Computed values

Within hybrid DFT (HSE06), a neutral Pd-site vacancy in Sr3PdGa3 (space group #2) (supercell of 28 atoms) is found to have a density of states within about 0.4 eV of the Fermi level of 0.556 states/eV per atom.
MnPd3Zn4 (space group P4/mmm) was studied in DFT-PBEsol, where its net magnetic moment equals 0.35 μB/atom.
A (101) slab of IrAuSn4 (film thickness ~11 Å, {111}-oriented with respect to the parent cubic axes) was studied in hybrid DFT (HSE06), where its density of states within about 0.2 eV of the Fermi level equals 0.329 states/eV per atom.
LaCu2Sb2S2O4 (space group #139) was studied in r2SCAN+D3(BJ), where its density of states within about 0.4 eV of the Fermi level equals 0.347 states/eV per atom.
a (11-20)-oriented BaPdZnAl surface (space group #160) (film thickness 8.7 Å) was studied in DFT (LDA) (remark: doubtful: it includes the strain energy of another functional's geometry), where its surface energy equals 0.98 J/m2.
Within DFT-PBEsol, Mg2Co4AsP3 (space group #38) is found to have a longitudinal speed of sound in a polycrystal of 6.308 km/s, a transverse speed of sound in a polycrystal of 3.151 km/s and an elastic Debye temperature of 447.5 K.
Within PET-OMat-S+D3(BJ) (machine-learned potential), ZrW2O8 (space group #164) is found to have a highest zone-centre vibration of the computed cell of 1006 cm⁻¹.
Zn-site Ga in La3ZnO6 (space group #36) (on 1 of 4 sublattice sites) was studied in r2SCAN+SOC, where its density of states within about 0.4 eV of the Fermi level equals 0.785 states/eV per atom.
Within DFT (r2SCAN), NiAg8 (space group #139) is found to have a theoretical band gap of 0.00 eV.
Within PET-OMAD-S (machine-learned potential), Zn3HgGe2Te8 (space group C2) is found to have a bulk modulus of 34 GPa.
a (110)-oriented Ta4WMo surface (space group #123) (film thickness 6.8 Å) was studied in DFT (r2SCAN), where its work function equals 4.76 eV.
O-site S (next to 3 Ga) in ScInGa2O6 (space group #8) (on 1 of 18 sublattice sites) was studied in r2SCAN+D3(BJ)-ATM, where its substitution energy equals 1.71 eV.
Within DFT (r2SCAN), a (11-20)-oriented KNbO3 surface (space group #148) (film thickness 10.9 Å) is found to have an electron affinity of 2.43 eV.
Within LAK, a (110)-oriented CsCl-type KF surface (film thickness 9.0 Å) is found to have an electron affinity of 0.40 eV.
Within DFT (LDA), a two-dimensional (2D) nanosheet of HMnCl3 (space group #2) (N = 2 layers) (remark: not the ground state) is found to have a largest spin moment on one atom of 4.578 μB.
A neutral Al-site vacancy (next to 10 Al and 2 Mn) in MnAl5 (space group #189) (36-atom cell, Mn-rich growth conditions) was studied in DFT-PBEsol (remark: doubtful), where its formation energy equals 1.33 eV.
Nb (space group P63/mmc) was studied in DFT-PBEsol, where its density of states within about 0.4 eV of the Fermi level equals 0.850 states/eV per atom.
RhPt5Pd4 (space group #123) was studied in DFT (r2SCAN), where its volume equals 15.0 Å³/atom.
Within DFT (r2SCAN), neutral antisite P on the Co sublattice in LiCoPO4 (space group #15) (42-atom cell, μ_i = μ_i(pure element)) is found to have a formation energy of 3.84 eV.
PtS2Cl2 (space group #12) was studied in SevenNet-l3i5+D3(BJ) (machine-learned potential) (remark: doubtful: it relaxed to a cell whose proportions differ from the given one's by over 8%), where its volume equals 20.8 Å³/atom.
Within DFT-PBEsol, a (101)-oriented SrFe2P2 surface (space group #139) (film thickness 7.1 Å) is found to have a net magnetic moment of 0.34 μB/atom.
Within DFT-PBEsol, a (100)-oriented U2Fe2Sn surface (space group #127) (film thickness 10.8 Å) is found to have a surface energy of 1.85 J/m2.
The (001) surface of Mn3P (space group Cmcm) (5.2 Å film) was studied in PET-OMat-S (machine-learned potential) (remark: not the ground state), where its surface energy equals 2.17 J/m2.
HfPt6Ga (space group #123) was studied in DFT-PBEsol, where its volume equals 15.3 Å³/atom.